DFT results

LDA run on NiSO4·H2O (C2/c) finished: shear modulus (isotropic average) = 38.7 GPa, polycrystalline elastic modulus E = 100 GPa, polycrystalline Poisson's ratio ν = 0.298, c11 = 217 GPa, c12 = 85.0 GPa, c13 = 54.5 GPa